DFT results

Crystal	Space group	System	Theory	Remark	Result
SrN	C2/m	(001) surface, 6.6 Å film	HSE06	doubtful: it includes the strain energy of another functional's geometry	E_surf 0.51 J/m^2
Y6AsSb5	#12	(010) surface, 12.8 Å film	HSE06	-	WF 4.12 eV
L10 CoNi	-	neutral interstitial O atom, 32-atom cell	PBEsol	doubtful	cell spin magnetic moment 36.68 Bohr magnetons
ScZrS3	#188	-	SevenNet-0 (machine-learned potential)	-	V/N 22.2 Å3/atom